Calculated properties

Au2CuO4 (space group P4/m); r2SCAN; net magnetic moment 0.00 μB per atom
Cs3V7O16 (space group P1); r²SCAN+U; net magnetic moment 0.08 μB per atom
VCrF5 (space group C2/c); PBE; net magnetic moment 0.86 μB per atom [measured: saturation moment per atom 0.123 μB]
Zr2CaBa2O7 (space group Cmc2_1); r2SCAN; net magnetic moment 0.00 μB per atom
KAs2F7 (space group Imm2); r²SCAN+rVV10; net magnetic moment 0.00 μB per atom
Ru3TiSr4O12 (space group P2_1/c); r2SCAN; net magnetic moment 0.30 μB per atom
MgPdAs (space group P63/mmc); r2SCAN; net magnetic moment 0.00 μB per atom
CuCs3O3 (space group Imm2); r2SCAN; net magnetic moment 0.00 μB per atom